| compound | system | theory | remark | carbon 1s ionisation energy referred to the adsorbate-free surface's vacuum level after calibration against a single measured line [eV] |
|---|---|---|---|---|
| bare α-Al2O3(0001) | C atom (bonded to H, 2 C and Mg; C-C 1.41 to 1.42 Å, C-Mg 2.46 Å; one of 2 alike) of intact adsorbed MgCp2, coverage 0.73 per nm² | HSE06 ΔSCF on r2SCAN+rVV10 geometries | its lab check passed, but had no case like this; partly dissociated, with a bond stretched by over 18% | 289.37 |